DFT results

crystal	space group	theory	remark	result
tetragonal MgCaS2	P4/mmm	PBEsol	-	reciprocal of the direction-averaged inverse hole effective mass 0.444 m₀; G_Hill 45.62 GPa; VRH Young's modulus 111.9 GPa; single-crystal elastic constant C11 127.1 GPa; single-crystal elastic constant C12 47.44 GPa
rhombohedral ZnNa4P2	R-3m	SCAN	-	reciprocal of the direction-averaged inverse hole effective mass 0.910 m₀
tetragonal ordered Rb2S0.5Se0.5	P4/mmm	HSE03+SOC	doubtful	reciprocal of the direction-averaged inverse hole effective mass 2.782 m₀
monoclinic ordered Zn2Ta0.5Nb0.5N3	C2	r2SCAN	-	reciprocal of the direction-averaged inverse hole effective mass 0.721 m₀
tetragonal HgCu2SiS4	I-42m	r2SCAN	-	reciprocal of the direction-averaged inverse hole effective mass 0.462 m₀
orthorhombic ordered Mg0.5Zn0.5S0.75Te0.25	Amm2	LDA	-	reciprocal of the direction-averaged inverse hole effective mass 0.400 m₀
Hg2Mg4S3Se3	P3m1	SOGGA	-	reciprocal of the direction-averaged inverse hole effective mass 0.308 m₀; G_Hill 15.08 GPa; VRH Young's modulus 41.40 GPa; single-crystal elastic constant C11 77.91 GPa; single-crystal elastic constant C12 49.06 GPa
orthorhombic InLaSe2	Amm2	mBEEF	doubtful: the gap is so narrow that the bands may be inverted	reciprocal of the direction-averaged inverse hole effective mass 0.315 m₀
rhombohedral ordered Sc0.5In0.5N	R3m	TM	-	reciprocal of the direction-averaged inverse hole effective mass 0.427 m₀
tetragonal Ba2KSbO	P4/mmm	r2SCAN	doubtful: two programs disagree under PBEsol	reciprocal of the direction-averaged inverse hole effective mass 0.233 m₀
orthorhombic Sr2SiO4 (strontium orthosilicate)	Fddd	r2SCAN	doubtful	reciprocal of the direction-averaged inverse hole effective mass 2.213 m₀
rhombohedral RhNaTe2	R3m	r2SCAN	-	reciprocal of the direction-averaged inverse hole effective mass 0.508 m₀
orthorhombic ordered In0.2Ga0.2Al0.6P	Imm2	PBEsol	-	reciprocal of the direction-averaged inverse hole effective mass 0.290 m₀; G_Hill 43.38 GPa; VRH Young's modulus 110.7 GPa; Poisson's ratio ν_H in the Hill approximation 0.276; H_V (empirical estimate) 6.551 GPa
monoclinic Ca2SiSe5	Cm	r2SCAN	-	reciprocal of the direction-averaged inverse hole effective mass 0.716 m₀; G_Hill 10.90 GPa; VRH Young's modulus 29.51 GPa; Poisson's ratio ν_H in the Hill approximation 0.353; polycrystalline longitudinal elastic wave velocity v_l 3.504 km s⁻¹
orthorhombic Sn3PbSe3S	Amm2	LAK	doubtful: it relaxed to a cell whose proportions differ from the given one's by over 8%	reciprocal of the direction-averaged inverse hole effective mass 0.496 m₀; excess enthalpy over a mechanical mixture of Cmmm PbSn3Se4 and Cmmm PbSn3S4 -35.83 meV per atom
monoclinic BiRuSe	P21/c	r2SCAN	-	reciprocal of the direction-averaged inverse hole effective mass 0.584 m₀
tetragonal ordered Ga0.2Al0.8Sb	I-4m2	TASK	-	reciprocal of the direction-averaged inverse hole effective mass 0.199 m₀
YGaAlN3	P63mc	r2SCAN	-	reciprocal of the direction-averaged inverse hole effective mass 1.261 m₀
monoclinic YHSe2	P21/m	r2SCAN+D3(BJ)	-	reciprocal of the direction-averaged inverse hole effective mass 0.621 m₀
orthorhombic Mg3Se2Te	Imm2	MS2	-	reciprocal of the direction-averaged inverse hole effective mass 0.765 m₀
monoclinic ordered Cd0.5Zn0.5SiSbP	C2	SCAN+rVV10	-	reciprocal of the direction-averaged inverse hole effective mass 0.188 m₀; excess enthalpy over a mechanical mixture of I-4 CdZnSi2P4 and I-4 CdZnSi2Sb4 68.42 meV per atom
Hf2TiGeC4	P3m1	PBEsol	-	reciprocal of the direction-averaged inverse hole effective mass 1.387 m₀; G_Hill 47.08 GPa; VRH Young's modulus 128.5 GPa; single-crystal elastic constant C11 235.2 GPa; single-crystal elastic constant C12 119.0 GPa
trigonal Zn3Pb3Se5Te	P3m1	r2SCAN-L	-	reciprocal of the direction-averaged inverse hole effective mass 0.398 m₀
tetragonal BaSe3 (barium triselenide)	P4/mbm	HLE16	-	reciprocal of the direction-averaged inverse hole effective mass 1.120 m₀
monoclinic Li2SiS3	Cc	HSE06	doubtful	reciprocal of the direction-averaged inverse hole effective mass 2.101 m₀
monoclinic ordered Al0.75Ga0.25Se0.5S0.5	Pm	r2SCAN+D3(BJ)	-	reciprocal of the direction-averaged inverse hole effective mass 0.519 m₀; Γ-point frequency of the computational cell's topmost phonon branch 478.0 cm⁻¹; excess enthalpy over a mechanical mixture of P2/m Ga2SeS and P2/m Al2SeS -11.40 meV per atom
tetragonal ZnCu2Br4	P-42m	PBEsol+D3(BJ)-ATM	-	reciprocal of the direction-averaged inverse hole effective mass 0.842 m₀; G_Hill 12.60 GPa; VRH Young's modulus 33.68 GPa; single-crystal elastic constant C11 44.09 GPa; single-crystal elastic constant C12 27.72 GPa
orthorhombic ordered GaP0.25As0.5Sb0.25	Pmm2	MS1	doubtful	reciprocal of the direction-averaged inverse hole effective mass 0.276 m₀
monoclinic SnBrI3	P21	r2SCAN+D3(BJ)	doubtful	reciprocal of the direction-averaged inverse hole effective mass 1.525 m₀
Ti2SiGeO8	I-4m2	HISS	doubtful	reciprocal of the direction-averaged inverse hole effective mass 1.270 m₀
cubic GaBa2SbO6	Fm-3m	HSE06	doubtful	reciprocal of the direction-averaged inverse hole effective mass 1.005 m₀
tetragonal Ca2SeH2	I4/mmm	PBEsol	-	reciprocal of the direction-averaged inverse hole effective mass 0.681 m₀; G_Hill 29.96 GPa; VRH Young's modulus 75.46 GPa; single-crystal elastic constant C11 130.1 GPa; single-crystal elastic constant C12 12.86 GPa